Computed values

When the (101) surface plane of D0c Pt₃Al (4.5 Å thick) is calculated with DFT (PBEsol), the average nearest-neighbor distance is 2.620 Å, the geometric slab thickness excluding atomic radii is 2.204 Å and the minimum nearest-neighbour distance is 2.618 Å.
We ran DFT-LDA on Al(Ge) (next to 3 S) in ordered GeS₀.₅Se₀.₅ (Pmn2₁) (on 1 of 16 sublattice sites) (remark: doubtful: it includes the strain energy of another functional's geometry) and found that its substitution energy E_sub is -0.23 eV.
When P(Se) (site 7 of 8) in Ta₃MoSe₈ (Cm) (doped with 12.5% phosphorus) is calculated with optB88-vdW, the near-Fermi-level density of states (DOS, window half-width ≈ 0.4 eV) is 0.577 states/eV per atom.
We ran DFT (PBEsol) on ordered Sn₀.₅Si₀.₃₇₅Ge₀.₁₂₅O₂ (Immm) and found that its compression modulus is 233 GPa.
When Ga₂S₂Se (Cc) is calculated with DFT (PBEsol), the cell length a is 11.30 Å, the lattice parameter b is 6.557 Å, the cell length c is 7.046 Å, the ρ is 4.178 g/cm^3, the average nearest-neighbor distance is 2.337 Å and the interaxial angle β in the conventional cell is 120.7 deg.
We ran DFT-LDA on the (100) surface plane of ferrous chloride (FeCl₂) (P4₂/mnm) (5.9 Å thick) (remark: not the ground state) and found that its net spin moment is 1.33 Bohr magnetons per atom.
We ran DFT (PBE) on Li₂₁Al₂Ga₁₂ (R3̄) (large pair separation) (remark: doubtful: it includes the strain energy of another functional's geometry) and found that its energy of the pair relative to the two isolated defects is 0.004 eV.
When neutral Vac(Ge) in a sheet of GeBiSbTe₄ (28 atoms per supercell) is calculated with DFT (PBE) (remark: doubtful), the net spin magnetization integrated over the cell is 0.159 μ_B and the maximum spin magnetic moment on a single atom is 0.025 μ_B.
When HfSn3O8 (Immm) is calculated with r2SCAN meta-GGA, the ρ is 7.494 g/cm^3, the average nearest-neighbor distance is 2.065 Å, the cell length a is 6.419 Å, the lattice parameter b is 6.752 Å, the cell length c is 6.775 Å and the average distance d_avg from Sn to the 6 nearest atoms is 2.072 Å.
We ran DFT (PBE) on A15 V3Sn (Pm-3n) and found that its enthalpy of formation is -0.07 eV per atom. Measurements on V3Sn (Pm-3n) find a formation enthalpy of -66.9 kJ/mol (cubic, 298 K).
When the (101̄1) surface plane of scandium oxide (Sc₂O₃) (R3̄c) (4.4 Å thick) is calculated with DFT (PBEsol), the average nearest-neighbor distance is 1.990 Å, the geometric slab thickness excluding atomic radii is 2.763 Å and the minimum nearest-neighbour distance is 1.956 Å.
When Mo₃Ag₂ (C2/m) is calculated with r2SCAN meta-GGA, the minimum nearest-neighbour distance is 2.624 Å.
We ran DFT (PBEsol) on neutral As(Zn) (4-fold site) in CaMgZn₄As₄ (P1̄) (30 atoms per supercell) and found that its mean outward displacement of first-shell atoms from the defect site is 0.129 Å and its largest displacement magnitude among host-lattice atoms is 0.254 Å.
When neutral Ge(W) (next to 10 Si) in ordered WGe₀.₂₅Si₁.₇₅ (Amm2) (relative to the pure elements, supercell of 24 atoms) is calculated with r2SCAN meta-GGA (remark: doubtful: it includes the strain energy of another functional's geometry), the E_form is 6.03 eV.
We ran MS2 on S(P) (next to 3 Mo, 1 Ta and 2 W) in TaWMo₂P₄ (Amm2) (doped with 25% sulfur) and found that its near-Fermi-level density of states (DOS, window half-width ≈ 0.4 eV) is 0.460 states/eV per atom.
When the (100) surface plane of Si₂CGe (Pmn2₁) (8.2 Å thick) is calculated with PBE+D3(BJ) (remark: doubtful: it includes the strain energy of another functional's geometry), the specific surface energy is 0.92 J m⁻².